First-principles data

With DFT-r2SCAN, we obtain for the O self-interstitial in bixbyite Y2O3 (charge 0, atom: Y with 7 O at 2.21 to 2.36 Å, 2.2 Å from the defect) a ground-state partial charge on yttrium from Bader analysis of 2.19 e and a defect-induced change in the Bader charge on yttrium of -0.01 e.